Crystal & Case & Functional & Remark & Rh 3d5/2 core-level binding energy (CLBE, Fermi-level reference, aligned to one measured peak) [eV] & ΔBE(Rh 3d5/2) vs. the substrate peak [eV] \\
\hline
bare Rh(111) & surface Rh atom (bonded to 9 Rh, and to N of the adsorbate; 0.1 Å above the adsorbate-free surface's top heavy atom) beside the adsorbed product of the step NH3 → NH2* + H* (NH3 dissociates at a bond to H), coverage 1.01 per nm² & RPBE ΔSCF on r2SCAN+rVV10 geometries & the product may have lower forms & 307.20 & -0.02 \\